Computed values

At the SevenNet-l3i5 (machine-learned potential) level, a substitutional Zn impurity at the Cu site (Zn_{Cu}) in PdCu4In (space group F-43m) (substituted fraction x = 1/16) shows a substitution energy of -0.31 eV. At the MS-B86bl level, a neutral interstitial N atom (N_{i}) in Ni3Sb (space group Pm-3n) (32-site supercell, μ_Ni at the Ni-rich limit) (remark: doubtful: it includes the strain energy of another functional's geometry) shows a defect formation energy of 2.02 eV. At the HSEsol level, the (11-20) face of Nb4AuSiC2 (space group P-6m2) (slab thickness = 7.9 Å) shows a DOS near E_F (about ±0.2 eV) of 0.384 states/eV per atom. At the GGA-PBEsol level, La2FeCoO6 (space group R-3) shows a magnetization M of 0.50 μB per atom. At the GGA-PBEsol level, Pb4CdS5 (space group Immm) shows a lowest Γ-point phonon frequency excluding acoustic modes (imaginary reported as negative) of -40.82 cm^-1. At the HSE level, a substitutional In impurity at the Si site (In_{Si}) in Zr2Ti2GeSi (space group P4mm) (substituted fraction x = 1/4) shows a DOS near E_F (about ±0.4 eV) of 0.659 states/eV per atom. At the GGA-PBEsol level, a neutral Pd-site vacancy (V_{Pd}) (next to 3 Cu, 1 Ni and 8 Pd) in Pd6NiCu (space group C2/m) (32-atom host supercell, chemical potentials taken from the elemental phases) shows a defect formation energy of 1.44 eV. According to GGA-PBEsol, Sc2AgAuSn2S8 (space group Imm2) has a G_Hill of 23.14 GPa, a Young's modulus E in the Hill approximation of 63.18 GPa, a frequency of the highest optical mode at Γ in the computed cell of 361.9 cm^-1, an energy relative to the composition-weighted average of ScAgSnS4 and ScAuSnS4 in their Imma forms of -0.382 meV per atom, a ν_VRH of 0.365 and an isotropic aggregate V_P of 4.717 km s⁻¹. According to r²SCAN, ZnHgSeTe (space group C2) has an E_f of -0.44 eV atom⁻¹. According to r²SCAN, a substitutional Y impurity at the Sr site (Y_{Sr}) (8-fold site) in Sr3IrO6 (space group P21/c) (substituted fraction x = 1/12) (remark: not the ground state) has an a of 5.784 Å, a lattice parameter b of 6.037 Å, a lattice constant c of 10.06 Å, an average distance from the dopant site to its 8 nearest neighbors of 2.531 Å and a ΔV/V (per-atom volumes) of -1.369 %. According to rev-vdW-DF2, a neutral Y-site vacancy (V_{Y}) in Sr2YS3 (space group P-3m1) (supercell of 24 atoms) has a DOS near E_F (about ±0.4 eV) of 0.168 states/eV per atom. At the DFT-LDA level, the (111) surface of Rh3Ga (space group Pm-3m) (8.8 Å film) shows a DOS near E_F (about ±0.2 eV) of 1.191 states/eV per atom. According to GGA-PBEsol, the (11-20) face of BaMoF6 (space group R-3m) (slab thickness = 3.7 Å) has an ionisation energy of 4.79 eV. According to HSE12, Cd3HgMg2O6 (space group P1) has a calculated E_gap of 2.24 eV. At the PET-OMat-S (machine-learned potential) level, a substitutional In impurity at the Al site (In_{Al}) in Ca2PdAl3 (space group R-3m) (substituted fraction x = 1/12) shows a substitution energy of 0.13 eV. According to HISS+SOC, the (11-20) face of dihafnium sulfide (space group P-3m1) (slab thickness = 6.8 Å) has a calculated E_gap of 0.00 eV. According to GGA-PBEsol, a neutral Nb vacancy in Ba3ScNb2O9 (space group P-3m1) (30-atom cell, from the pure elements) has a defect formation energy of 12.10 eV. According to r²SCAN, Y3Cu2Pd2Ga4 (space group Cm) has a DOS near E_F (about ±0.4 eV) of 0.558 states/eV per atom and an energy relative to the composition-weighted average of Y3Pd4Ga4 and Y3Cu4Ga4 in their Immm forms of 0.589 meV per atom. According to HSE, a substitutional As impurity at the S site (As_{S}) (site 2 of 3) in Pb7S3Se4 (space group Cm) (substituted fraction x = 1/9) has a calculated maximum gap around the Fermi energy of 0.610 eV and a calculated HOMO-LUMO gap of 0.000 eV. According to r2SCAN+rVV10, a substitutional Hf impurity (Hf_{Ta}) in tantalum (space group Im-3m) (substituted fraction x = 1/32) has a DOS near E_F (about ±0.4 eV) of 1.273 states/eV per atom. According to r²SCAN, neutral antisite Cu on the Au sublattice (Cu_{Au}) (site 1 of 2) in Au3Cu5Sn8 (space group P-3m1) (48-atom host supercell, chemical potentials taken from the elemental phases) has a defect formation energy of 0.47 eV. At the MACE-MPA-0 (machine-learned potential) level, the (001) face of NbNi2 (space group I4/mmm) (slab thickness = 7.8 Å) shows a surface formation energy of 2.31 J/m². According to GGA-PBEsol, the (010) surface of CuMnBiSe3 (space group P21/m) (7.8 Å film) (remark: not the ground state) has a highest spin moment of any atom of 4.148 μ_B. At the HSE level, Pt5Pd3 (space group R-3m) shows a DOS near E_F (about ±0.4 eV) of 1.207 states/eV per atom.